{"formula": "ZrBeGa intermetallic", "sg": "P6_3/mmc, No. 194", "xc": "r2SCAN", "formation energy from the elements [eV/atom]": -0.55}
{"formula": "nickel manganese oxide NiMn3O5", "sg": "Cmcm, No. 63", "xc": "r2SCAN+U", "formation energy from the elements [eV/atom]": -1.77}
{"formula": "LuBi2O4F", "sg": "I-4m2", "xc": "HSE06", "formation energy from the elements [eV/atom]": -2.16}
{"formula": "Bi(OH)F2", "sg": "P2_12_12_1, No. 19", "xc": "r2SCAN+rVV10", "formation energy from the elements [eV/atom]": -1.97}
{"formula": "thallium tin iodide Tl6SnI10", "sg": "P-31c, No. 163", "xc": "r2SCAN", "formation energy from the elements [eV/atom]": -0.65}
{"formula": "Ca5GaSn3", "sg": "P63/mcm", "xc": "r2SCAN", "formation energy from the elements [eV/atom]": -0.65}
{"formula": "LaCoIn5 intermetallic", "sg": "P4/mmm, No. 123", "xc": "r2SCAN", "formation energy from the elements [eV/atom]": -0.33}
{"formula": "rubidium silver oxide Rb2AgO2", "sg": "Immm, No. 71", "xc": "r2SCAN", "formation energy from the elements [eV/atom]": -0.88}
{"formula": "cesium arsenide CsAs", "sg": "C222_1, No. 20", "xc": "r2SCAN", "formation energy from the elements [eV/atom]": -0.51}
{"formula": "rubidium copper iron sulfide RbCu2FeS3", "sg": "Pmm2, No. 25", "xc": "r2SCAN+rVV10", "formation energy from the elements [eV/atom]": -0.66}
{"formula": "lanthanum nickel gallium silicide LaNi2GaSi", "sg": "I4mm, No. 107", "xc": "r2SCAN", "formation energy from the elements [eV/atom]": -0.67}
{"formula": "iron silicide Fe9Si", "sg": "Cmmm, No. 65", "xc": "PBE", "formation energy from the elements [eV/atom]": -0.10}
{"formula": "CsMgH3", "sg": "R-3m", "xc": "r2SCAN", "formation energy from the elements [eV/atom]": -0.33}
{"formula": "Na5Bi2 intermetallic", "sg": "R-3m, No. 166", "xc": "r2SCAN", "formation energy from the elements [eV/atom]": -0.41}
{"formula": "titanium cobalt boride Ti2CoB2", "sg": "P4/mbm, No. 127", "xc": "r2SCAN", "formation energy from the elements [eV/atom]": -0.79}
{"formula": "lanthanum gallium chloride La3Ga4Cl", "sg": "I4/mcm, No. 140", "xc": "PBE", "formation energy from the elements [eV/atom]": -1.01}
{"formula": "CrO(OH)", "sg": "P2_13, No. 198", "observed": "CrO(OH) (phase not stated): formation enthalpy = -1.95 eV/atom (298 K)", "xc": "PBE+U", "formation energy from the elements [eV/atom]": -1.85}
{"formula": "Zn3V4(PO4)6", "sg": "P-1, No. 2", "xc": "r2SCAN+U", "formation energy from the elements [eV/atom]": -2.46}
{"formula": "LuSiF7", "sg": "P2_1, No. 4", "xc": "r2SCAN", "formation energy from the elements [eV/atom]": -3.85}
{"formula": "thulium copper germanide TmCuGe", "sg": "P6_3mc, No. 186", "xc": "r2SCAN", "formation energy from the elements [eV/atom]": -0.76}
{"formula": "cesium copper mercury telluride CsCuHgTe2", "sg": "I-4m2, No. 119", "xc": "r2SCAN", "formation energy from the elements [eV/atom]": -0.48}
{"formula": "scandium indium sulfide ScInS3", "sg": "Fddd, No. 70", "case": "without spin polarization", "xc": "r2SCAN", "formation energy from the elements [eV/atom]": -1.43}
{"formula": "MnCu intermetallic", "sg": "Pmna, No. 53", "xc": "r2SCAN", "formation energy from the elements [eV/atom]": -0.08}
{"formula": "lanthanum ruthenium arsenide LaRu5As3", "sg": "Cmcm, No. 63", "xc": "r2SCAN", "formation energy from the elements [eV/atom]": -0.40}